DFT results

amorphous HfO2 surface with an OH density of 6.7 nm⁻², reaction O-H* + Ru(dmbd)(CO)3 → O-Ru(CO)3(dmbd·H)* (Ru(dmbd)(CO)3 = tricarbonyl(2,3-dimethylbutadiene)ruthenium), 1.19 nm² cell
functional: ωB97M-V//r2SCAN+rVV10
remark: r2SCAN+rVV10 missed its lab check on barriers; a lower path may exist; one patch of a glass that a learned potential made
surface reaction barrier starting from the adsorbed state: 1.99 eV
ETS − E(separated reactants): 0.81 eV

amorphous Si3N4 with 4.3 NH2 and 4.3 NH per nm², reaction N-H* + RuCp2 → N-Ru(C5H5)* + CpH (RuCp2 = bis(cyclopentadienyl)ruthenium), 1.16 nm² cell, gas at 10 Pa
functional: transition-state theory on HSE06-D3(BJ)//r2SCAN+rVV10
remark: r2SCAN+rVV10 missed its lab check on sticking probabilities; its edge-sharing tetrahedra may be unusually reactive; one patch of a glass that a learned potential made; the slab has a lower form
log10 of the net rate per site in s⁻¹ at 150 °C, for this reaction in the absence of competing ones: -22.2
log10 of the net rate per site in s⁻¹ at 250 °C, for this reaction in the absence of competing ones: -18.1
log10 of the net rate per site in s⁻¹ at 350 °C, for this reaction in the absence of competing ones: -15.2
log10 of the net rate per site in s⁻¹ at 450 °C, for this reaction in the absence of competing ones: -13.2

zinc-blende SiGe (F-43m), interstitial H, an ordered alloy, in its lowest form at each charge
functional: hybrid DFT (HSE06)
remark: not checked against measurements
ΔE_form at ε_vol = -1.5% (hydrostatic), q = +1, EF at VBM: 88 meV
ΔE_form at ε_vol = +1.5% (hydrostatic), q = +1, EF at VBM: -84 meV
change in defect formation energy at -2% biaxial strain in the (001) plane, most favorable orientation, charge state +1, Fermi level at the VBM: 245 meV
change in defect formation energy at +2% biaxial strain in the (001) plane, most favorable orientation, charge state +1, Fermi level at the VBM: 24 meV
change in defect formation energy at -1% strain under uniaxial stress along [110] for charge state +1, most favorable orientation, Fermi level at the VBM: 91 meV
change in defect formation energy at +1% strain under uniaxial stress along [110] for charge state +1, most favorable orientation, Fermi level at the VBM: -11 meV

Rh(C5H7O2)2 adsorbed on the (211) facet of Rh, acac: acetylacetonate
functional: optB88-vdW//rev-vdW-DF2
remark: the same calculation in rev-vdW-DF2 missed its lab check
formation energy referenced to solid Rh and gas-phase CH4, H2O and H2: 7.65 eV